Calculations on Ca2Zn2In in No. 71 with DFT (PBEsol) yield a min. optical phonon freq. at Γ (imag. as negative) of 74.15 cm-1.
With GW (G0W0 from LDA), we obtain for KRbCa2AsSb in No. 99 a theoretical minimum vertical band gap of 2.048 eV.
Calculations on YTi3 in No. 194 (lattice parameters set to YZr3 values) with r2SCAN meta-GGA (remark: doubtful) yield a ρ_ab (phonon-limited, 300 K) of 144.0 μΩ cm, a 300 K lattice-scattering resistivity along c of 209.1 μΩ cm, a λ of 0.925 and an electron mean free path at 300 K of 1.299 nm.
With PET-OMAD-S (machine-learned potential), we obtain for Mg3Ga in No. 221 a min. optical phonon freq. at Γ (imag. as negative) of 127.2 cm-1.
Calculations on Cs2Ga2As2O in No. 12 (applied [100]–[010] shear of +4.5%) with PBE0 yield a min. optical phonon freq. at Γ (imag. as negative) of 46.42 cm-1.
Calculations on Rb2AsPSe6 in Imm2 with DFT (PBEsol) yield an ω_max(Γ) of the simulation cell of 487.9 cm-1.
With DD-r2SCANH, we obtain for OsO4 in I-42m (at 2 GPa) a theoretical minimum vertical band gap of 6.278 eV.
Calculations on Ti2CoAl3 in No. 123 with r2SCAN+SOC yield a D(E) averaged from about 0.4 eV below to about 0.4 eV above E_F of 0.695 states/eV per atom.
Calculations on NiAs-type nickel monotelluride with HSE06 hybrid DFT yield a theoretical bandgap of 0.00 eV.
With DSH, we obtain for KIn2Br3 in No. 71 a theoretical bandgap of 3.37 eV.
Calculations on Na4Sn2Se3STe2 in No. 1 with HSE06 hybrid DFT yield a theoretical minimum vertical band gap of 2.487 eV.
Calculations on chalcopyrite copper gallium selenide (+1% biaxial strain parallel to (100), zero out-of-plane strain) with r2SCAN meta-GGA yield a min. optical phonon freq. at Γ (imag. as negative) of 66.64 cm-1.